Computed values

We ran r2SCAN meta-GGA on Sb₃Al₂P₃As₂ (Imm2) and found that its formation energy per atom is 0.00 eV per atom. When Ti5Pd (Cmmm) is calculated with r2SCAN meta-GGA, the formation energy per atom is -0.18 eV per atom. We ran rVV10 on Al₄Se₃S₃ (Cm) and found that its formation energy per atom is -1.00 eV per atom. When Sn₂RhIr₃Ti₂ (C222) is calculated with r2SCAN meta-GGA, the formation energy per atom is -0.69 eV per atom. When CuScSiTe4 (I-4) is calculated with r2SCAN meta-GGA, the formation energy per atom is -0.46 eV per atom. When Sn₂Ta₅Hf (P4̄m2) is calculated with r2SCAN+D3(BJ)+SOC, the formation energy per atom is -0.10 eV per atom. When AgCuFr₂O₄ (Amm2) is calculated with DFT (PBEsol), the formation energy per atom is -0.83 eV per atom. When V₃TaCN₃ (P4mm) is calculated with r2SCAN meta-GGA, the formation energy per atom is -0.98 eV per atom. When Au2Cu2In (C2/m) is calculated with DFT (PBEsol), the formation energy per atom is -0.07 eV per atom. When InAlAgLa (F4̄3m) is calculated with HSE06 hybrid DFT (remark: doubtful: it includes the strain energy of another functional's geometry), the formation energy per atom is -0.35 eV per atom. We ran SevenNet-0+D3(BJ) (machine-learned potential) on MgIn2GeO6 (R3) and found that its formation energy per atom is -1.94 eV per atom. When Nb₅TaS₆ (P3̄1m) is calculated with PET-OMat-S (machine-learned potential), the formation energy per atom is -0.87 eV per atom. We ran vdW-DF2 on CuIn2AsTe2 (I-4m2) and found that its formation energy per atom is -0.27 eV per atom. When Y₄GaInP₆ (Cm) is calculated with r2SCAN meta-GGA (remark: doubtful), the formation energy per atom is -1.06 eV per atom. We ran PET-OMAD-S (machine-learned potential) on Sn2Si3Ge5 (R3m) and found that its formation energy per atom is 0.07 eV per atom. When SrTlB2O6 (R-3) is calculated with DFT-LDA, the formation energy per atom is -2.29 eV per atom.